Simulation summary

Compound	Symmetry	Theory	Result
C22H22N4	P-1	r²SCAN+rVV10	Bader partial charge averaged over C sites 0.17 e; Bader partial charge averaged over H sites 0.06 e; Bader partial charge averaged over N sites -1.25 e
La₂FeRu₃	#166	DFT-r2SCAN	Bader partial charge averaged over La sites 1.22 e; Bader partial charge averaged over Fe sites 0.06 e; Bader partial charge averaged over Ru sites -0.83 e
Sc4SiS3	I4/mmm	DFT-r2SCAN	Bader partial charge averaged over Sc sites 1.63 e; Bader partial charge averaged over Si sites -1.91 e; Bader partial charge averaged over S sites -1.54 e
Zr₆RhGe₂	#189	DFT-r2SCAN	Bader partial charge averaged over Zr sites 1.03 e; Bader partial charge averaged over Rh sites -2.36 e; Bader partial charge averaged over Ge sites -1.90 e